DFT results

CsF7Sb2 [C2/c], gap: HSE06, wavelength: 589, thickness: 500 / r²SCAN / calculated Kane energy at the minimum direct band gap: 0.00 eV
Ag2SeSnTe2 [Cmc2_1], gap: G0W0, wavelength: 248, thickness: 500 / r²SCAN / calculated Kane energy at the minimum direct band gap: 1.19 eV
Ga4GeSb2Se [I-42m] / r²SCAN / calculated Kane energy at the minimum direct band gap: 7.84 eV
SrGeTeO6 [P312] / r²SCAN / calculated Kane energy at the minimum direct band gap: 0.07 eV
Cu3Nb2O8 [P-1] / r2SCAN+U / calculated Kane energy at the minimum direct band gap: 0.00 eV / calculated absorption onset relative to the band gap: 0.25 eV / birefringence value (Δn) at λ = 589 nm: 0.387 / refractive index n (λ = 589 nm): 2.63
beta-NaFeO2-type lithium indium diselenide / r²SCAN / calculated Kane energy at the minimum direct band gap: 2.56 eV
chalcopyrite cadmium germanium phosphide / r²SCAN / calculated Kane energy at the minimum direct band gap: 4.38 eV
Ag2CdSiTe4 [I-4] / r²SCAN / calculated Kane energy at the minimum direct band gap: 2.85 eV